harmonic transition-state theory on RPBE//rev-vdW-DF2 run on the reaction CH3CH(CH3)OH* → CH3C(CH3)OH* + H* on Ir(111) precovered with 2.9 PF3 per nm², 1.03 nm² cell (remark: may be too fast, as any rise to the separated fragments isn't counted) finished: lg(k_fwd/s⁻¹) at 200 °C = 5.3, lg(k_fwd/s⁻¹) at 300 °C = 6.8, lg(k_fwd/s⁻¹) at 400 °C = 7.8
harmonic transition-state theory on r2SCAN+rVV10//rev-vdW-DF2 run on conversion of Ni(CH3C(O)CHC(CH2)O) to Ni plus CH3C(O)CHC(CH2)O (all adsorbed) on a NiAl(100) slab terminated by Al atoms (remark: the same calculation in rev-vdW-DF2 missed its lab check on barriers) finished: lg(k_fwd/s⁻¹) at 200 °C = 0.5, lg(k_fwd/s⁻¹) at 300 °C = 2.6, lg(k_fwd/s⁻¹) at 400 °C = 4.1, log10 of the reverse rate constant in s⁻¹ at 300 °C, per site at unit coverages = 0.5
harmonic transition-state theory on rev-vdW-DF2 run on dissociation of adsorbed N2H4 into adsorbed NH2NH and H on NH-precovered Ru(10-15) (8.9 NH per nm²), cell cross-section 1.35 nm^2 (remark: this method missed its lab check on clean surfaces' barriers) finished: lg(k_fwd/s⁻¹) at 200 °C = 7.0, lg(k_fwd/s⁻¹) at 300 °C = 7.9, lg(k_fwd/s⁻¹) at 400 °C = 8.6, log10 of the reverse rate constant in s⁻¹ at 300 °C, per site at unit coverages = 6.0
harmonic transition-state theory on r2SCAN+rVV10//rev-vdW-DF2 run on elementary step CH2CH* + O* → C2H2* + OH* on Rh(100) (remark: the same calculation in rev-vdW-DF2 missed its lab check on barriers; a lower path, on which other bonds change too, may exist) finished: log₁₀(k_1/s⁻¹), forward step, per site with θ = 1 for each adsorbed reactant, T = 200 °C = 0.4, log₁₀(k_1/s⁻¹), forward step, per site with θ = 1 for each adsorbed reactant, T = 300 °C = 2.6, log₁₀(k_1/s⁻¹), forward step, per site with θ = 1 for each adsorbed reactant, T = 400 °C = 4.2, log10 of the reverse rate constant in s⁻¹ at 300 °C, per site at unit coverages = -2.4